Computed values

gaseous WCl3(OiPr)3 by PBE0-D3(BJ) → permanent dipole moment 3.16 D, E_HOMO -7.81 eV, calculated HOMO–LUMO gap 4.59 eV, ZPE 787.9 kJ mol⁻¹, S⦵(298 K) 671 J/(mol K), harmonic wavenumber of the strongest infrared band 1024 cm⁻¹
a-HfO2 with an OH site density of 6.7 sites/nm², reaction O-H* + HfCp2Cl2 → O-Hf(C5H5)2Cl* + HCl (HfCp2Cl2 = dichlorobis(cyclopentadienyl)hafnium) at a full inhibitor layer of butanethiol (bound by BuSH + OH* → C4H9S* + H2O; 3.3 per nm²), less one molecule per cell,, 1.19 nm² surface unit cell, gas-phase pressure of 10 Pa by transition-state theory on ωB97M-V//r²SCAN+rVV10 (remark: not checked against measurements; from a constrained structure, not a true saddle; one patch of a glass that a learned potential made; with estimated vibrations) → log10 γ (γ = reaction probability per collision) at 250 °C -0.2
InP (No. 216), Ca substituting for In at the (111) coherent twin boundary, rotation twin, charge state -1, relative to the same bulk site on the lower-energy side of the polar boundary by PBEsol on rescaled r²SCAN geometries (VASP) (remark: not checked against measurements; uncertain by about 0.005 eV from the potential step across the fault) → relative defect energy ΔE at a hexagonal (h) site 1.3 Å from the fault mid-plane towards the anion-polar face -0.035 eV, site energy ΔE in a cubic stacking environment, 2.1 Å from the centre of the planar defect towards the cation-terminated face -0.025 eV
bare Mo(110) slab, surface Mo atom (bonded to H and 10 Mo, and to C and Pt of the adsorbate; 0.1 Å above the adsorbate-free surface's top heavy atom) beside intact adsorbed Pt(MeCp)Me3, coverage 0.89 × 10¹⁴ cm⁻² by r²SCAN on r²SCAN+rVV10 geometries (remark: partly dissociated, with a bond stretched by over 18%) → Mo Bader charge (ground state) 0.25 e, atoms-in-molecules (AIM) charge on Mo with the core vacancy present and its charge counted -0.20 e
CH2CHCH(ads) → C2H2(ads) + CH2(ads) on IrSi(011) with Si termination, axes b < a < c by rev-vdW-DF2 → breaking C–C bond length in the transition state 2.02 Å, imaginary frequency of the transition state (magnitude, rigid slab) 338 cm⁻¹, transition-state net Bader charge of the adsorbate -1.32 e, ZPE correction to the forward barrier -0.09 eV
zinc-blende GaAs (F-43m), vacancy of Ga next to interstitial H, charge 0, spin 1, about Cs symmetry, nucleus: As with 3 Ga at 2.44 to 2.46 Å, with the most spin, mean of 2 alike by PBEsol on HSE06 geometries (remark: the ground state is unsure; not a gapped ground state in this method) → ⁷⁵As NQCC 15.3 MHz, Voronoi spin population of the atom 0.277 electrons
amorphous oxide with a metal composition of In:Ga:Zn = 3:1:2, O atom (bonded to 1 In, 1 Ga and 2 Zn; 2.72 Å from the defect) at an O vacancy holding one H (charge +1; as H on metal; the missing O was bonded to 2 In, 1 Ga and 1 Zn; nearest metals Zn at 2.0 Å, In at 2.1 Å, Ga at 2.3 Å, In at 2.5 Å and Zn at 3.2 Å) by r2SCAN (remark: such values missed their lab check; a learned potential made the glass) → C_Q(¹⁷O) 3.16 MHz, electric-field-gradient (EFG) asymmetry η 0.25
H⁺ release from H2O2 forming HO2⁻ in aqueous medium, ligand, in any protonation state: peroxide by PBE0-D3(BJ)/SMD//B3LYP-D4 with no outer waters and a literature proton hydration energy (remark: the same calculation in ωB97M-V/SMD missed its lab check; the method's mean absolute error on like measurements is 3.8 log units) → ionisation constant pKa at 25 °C 19.9
otherwise H-covered Si(110), band of the Si-P stretch of PH2 bonded to Si (mixed with the motion of the slab's own bonds; one mode per cell) at the reacting site after the step PH3(g) → PH2* + H* (at two bonded surface atoms (bare Si and bare Si)), 1.3 nm² cell by r²SCAN+rVV10 (remark: the product may have lower forms) → bond length averaged over the stretching bonds 2.277 Å, bond-projected interatomic force constant in Cartesian coordinates 8.9 eV/Å², share of the assigned vibration in the band 61 %
Ir(111), with a quarter layer of O in fcc hollows (2×2), surface Ir atom (bonded to H and 9 Ir; 1.2 Å below the adsorbate-free surface's top heavy atom) beside reacted B2H6 (split into B2H4 (on Ir and O) and 2 × H (on Ir)), coverage 0.98 per nm² by PBEsol ΔSCF on r²SCAN+rVV10 geometries (remark: its lab check passed, but had no case like this; other products may be lower) → EB(Ir 4f7/2) (EF = 0, calibrated to one experimental line) 60.40 eV, iridium 4f7/2 core-electron binding energy shift (ΔCEBE) from the same level in the substrate -0.40 eV
melt-quenched amorphous InGaZnO4 (quench rate 270 K/ps), Ga atom (bonded to 4 O; 1.91 Å from the defect) at an O vacancy (charge +2; the missing O was bonded to 2 In and 1 Ga; nearest metals Ga at 1.9 Å, In at 2.4 Å, In at 2.6 Å, Ga at 3.5 Å and Ga at 3.5 Å) by r2SCAN (remark: not checked against measurements; a learned potential made the glass; without the cell's charged background, about 0.2 eV higher per unit of positive charge; with the core hole its sign may differ) → Ga 1s XPS binding energy shift (initial-state approximation) referenced to the mean of all Ga sites in the defect-free film 0.84 eV, ΔEB(Ga 1s, initial state) with respect to the same site in the defect-free cell 0.54 eV
TiSi2 (Fddd), free-standing 1.07 nm thick (001) film, with a the shortest axis and c the longest, 5 atomic layers, with 5.1 O atoms/nm² adsorbed in an ordered layer on the top face by PBEsol on rescaled r²SCAN geometries → density of states at the Fermi energy per conductor atom 0.474 states/(eV atom)
gas-phase dissociation MeOCH2CH2OMe → CH3OCH2CH2 + OCH3, parent molecule: 1,2-dimethoxyethane by PBE0-D3(BJ)//ωB97X-D3(BJ) (remark: not checked against measurements) → bond dissociation energy D_0 3.37 eV
beta-Si3N4, As_N defect, at the N site with 3 Si neighbors (average distance 1.74 Å), spin moment 1 μB in the +1 charge state and 0 μB in the 0 charge state, with the +1 charge state in a metastable structure by r2SCAN (remark: one charge is never the lowest (negative U)) → generalised configuration coordinate offset ΔQ between the +1 and 0 charge states 2.75 amu^½ Å, largest shift in atomic position between the relaxed +1 and 0 charge states 0.41 Å
4H-SiC, Va_C-As_Si, C(h) and Si(h) sites, M = 1 μB (q = +2) and 0 μB (q = +1) by r2SCAN (remark: such energies were too low in their lab check) → vertical optical emission energy, conduction band to defect, charge +2 before capture 1.67 eV, vertical photoionisation energy for electron release from charge state +1 2.49 eV, vertical PL energy, valence band hole captured by the defect at q = +1 0.12 eV, vertical absorption energy for exciting a valence band electron to the defect at charge +2 0.94 eV
gaseous Cu(thd), name: (2,2,6,6-tetramethyl-3,5-heptanedionato)copper by ωB97X-D3(BJ) → net atomic charge of copper in the Hirshfeld scheme 0.41 e, Hirshfeld charge on the 2,2,6,6-tetramethyl-3,5-heptanedionato ligand -0.41 e
an N dangling bond (backed by two Si) near the interface of Si2N2O on Si(001), 4.6 Å into the amorphous Si2N2O from interface 1, total charge 0, reaction: N-H + H′2 → N-H′ + HH′ by RPBE (remark: one path at one site in one model; more than one step, with one saddle converged; not checked against measurements) → activation barrier in the forward direction 1.54 eV, reverse activation energy 1.54 eV
gaseous TiCp(OH)3⁻, doublet, anion of: (cyclopentadienyl)trihydroxotitanium by ωB97X-D3(BJ) → center-to-ligand d_min(Ti–C) 2.409 Å, longest center-to-ligand Ti–C distance 2.506 Å, center-to-ligand d_min(Ti–O) 1.913 Å, longest center-to-ligand Ti–O distance 1.967 Å, minimum Cp–Ti–O angle 110 °, greatest angle between the Ti–Cp and Ti–O vectors 122 °
gaseous WCl2 by ωB97M(2)//PBE0-D3(BJ) (remark: a ground state's spin is unsure) → E(triplet) − E(quintet) 9.5 kJ mol⁻¹, energy of the broken-symmetry singlet relative to the quintet 45.5 kJ/mol
Rh(C2H5)(PF3)2* dissociation to Rh(C2H4)(PF3)2* + H* at the (111) surface of rhodium by harmonic transition-state theory on r²SCAN+rVV10//rev-vdW-DF2 (remark: the same calculation in rev-vdW-DF2 missed its lab check on barriers; the slab's lower magnetic state isn't used) → log₁₀ of the forward rate constant kf (s⁻¹) at 200 °C 7.4, log₁₀ of the forward rate constant kf (s⁻¹) at 300 °C 8.3, log₁₀ of the forward rate constant kf (s⁻¹) at 400 °C 8.9, common logarithm of the rate constant of the back reaction in s⁻¹ per site, at 300 °C and unit coverages 4.3
gas-phase oxidative addition IrCp + SiH4 → IrH(SiH3)Cp by ωB97X-D3(BJ) → first reactant's Hirshfeld charge on iridium 0.05 e, length of the reacting Si–H bond in the second reactant 1.48 Å, Mayer bond order of the second reactant's reacting silicon–hydrogen bond 0.96, Si Hirshfeld charge (reactant 2) 0.29 e
fcc copper(111) electrodes sandwiching roughly 10 Å of melt-quenched W5Si3, most stable of 3 small realizations, stack listed from the bottom, parallel close-packed rows, two leads twin-related by r2SCAN (remark: a learned potential made the glass) → mean Bader partial charge of W in the interlayer 0.21 e, mean Bader partial charge of Si in the interlayer -0.25 e
ion-pair production in the gas phase (e + ZrH3(SH) → ZrH3⁺ + SH⁻ + e) by B2GP-PLYP-D3(BJ)//ωB97X-D3(BJ) (remark: not checked against measurements) → thermodynamic threshold energy at 0 K 9.33 eV
amorphous In-Ga-Zn oxide (In:Ga:Zn = 3:1:1), In atom (with a share of the trapped electrons; neighbours O at 2.13, 2.14, 2.34 and 2.39 Å; nearest metal Ga at 2.68 Å; 1.66 Å from the defect) at an O vacancy (charge 0; the missing O was bonded to 1 In and 2 Ga; nearest metals Ga at 1.6 Å, In at 1.7 Å, Ga at 2.4 Å, Zn at 2.6 Å and In at 3.4 Å) by r2SCAN (remark: such values missed their lab check, which had only other elements; a learned potential made the glass; the sign means little, as η is near 1) → indium-115 quadrupolar coupling C_Q 286 MHz, electric-field-gradient (EFG) asymmetry η 0.93